Simulation summary

r²SCAN+rVV10 gives a free-standing (010) slab of polar orthorhombic (Pca21) HfO₂ with 6 cation layers (polar axis c, with 2 × (O replaced by 2 F) on each face per 26 Å² cell) (remark: not checked against measurements) a polar displacement in the film's middle as a share of the bulk's (along the bulk's direction) of 71 %, a polar displacement of the cations relative to the anions in the film's middle (in-plane magnitude) of 0.203 Å and a polar displacement of the cations relative to the anions in the film's middle (out-of-plane magnitude) of 0.000 Å. r²SCAN+rVV10 gives a free-standing (110) film of 8 cation layers cut from polar orthorhombic (Pca21) ZrO2 (polar axis c, with 3 NH3 taken up on each face per 37 Å² cell) (remark: not checked against measurements) a polar displacement in the film's middle as a share of the bulk's (along the bulk's direction) of 94 %, a polar displacement of the cations relative to the anions in the film's middle (in-plane magnitude) of 0.271 Å and a polar displacement of the cations relative to the anions in the film's middle (out-of-plane magnitude) of 0.000 Å. r²SCAN+rVV10 predicts that a substrate-free film of 6 cation layers cut parallel to (10-10) from a wurtzite-type ZnO crystal (P63mc) (2×1 cell, with 1 × (O added as a peroxide) on each face per 34 Å² cell) (remark: not checked against measurements) has a polar displacement in the film's middle as a share of the bulk's (along the bulk's direction) of 100 %, a polar displacement of the cations relative to the anions in the film's middle (in-plane magnitude) of 0.626 Å and a polar displacement of the cations relative to the anions in the film's middle (out-of-plane magnitude) of 0.000 Å. r²SCAN+rVV10 predicts that a substrate-free film of 10 cation layers cut parallel to (11-20) from a wurtzite-type GaN crystal (P63mc) (with 3 HF taken up on each face per 29 Å² cell) (remark: not checked against measurements) has a polar displacement in the film's middle as a share of the bulk's (along the bulk's direction) of 100 %, a polar displacement of the cations relative to the anions in the film's middle (in-plane magnitude) of 0.642 Å and a polar displacement of the cations relative to the anions in the film's middle (out-of-plane magnitude) of 0.005 Å. r²SCAN+rVV10 predicts that a free-standing (010) film of 6 cation layers cut from polar orthorhombic (Pca21) Hf0.5Zr0.5O2 (polar axis c, Hf and Zr in alternate planes, at +3% biaxial strain, bare) (remark: not checked against measurements) has a polar displacement in the film's middle as a share of the bulk's (along the bulk's direction) of 125 %, a polar displacement of the cations relative to the anions in the film's middle (in-plane magnitude) of 0.317 Å and a polar displacement of the cations relative to the anions in the film's middle (out-of-plane magnitude) of 0.000 Å.